CdTi<sub>3</sub>N<sub>2</sub> (space group P6<sub>3</sub>/mmc) (face: (1 0 0), rich: N) was studied in DFT (r2SCAN), where its γ_(100) (most stable termination, N-rich limit) equals 1.75 J m⁻² and its (100) work function (most stable termination, N-rich limit) equals 3.72 eV.